First-principles data

crystal	space group	theory	remark	heat of formation [eV/atom]
GaSi<sub>2</sub>Y<sub>2</sub>	Immm	vdW-DF3-opt1	-	-0.75
Ag<sub>3</sub>LaPt<sub>2</sub>	P6/mmm	HSE06 hybrid DFT	-	-0.49
SrLaS2F	P4/nmm	vdW-DF-cx	-	-2.96
Sn3SeTe2	C2/c	DFT (PBEsol)	-	-0.33
AuCuSb2Se4	I-4	SCAN+rVV10	-	0.05
N4IBr3Cl4	P-1	r2SCAN+D3(BJ)	-	-0.20
AuCuGaInSeTe<sub>3</sub>	P1	PET-OMat-S (machine-learned potential)	-	-0.29
IrTa<sub>3</sub>Zr<sub>2</sub>	R-3m	r2SCAN meta-GGA	-	-0.43
B<sub>2</sub>FeO<sub>6</sub>Tl	R-3	r2SCAN meta-GGA	not the ground state	-1.91
In<sub>3</sub>SbSe<sub>2</sub>	I4/mmm	HSE06 hybrid DFT	-	-0.36
Al4P3Sb	I-42m	r2SCAN+SOC	doubtful: it includes the strain energy of another functional's geometry	-0.58
CsRbS	P4<sub>2</sub>/mmc	r2SCAN meta-GGA	-	-1.21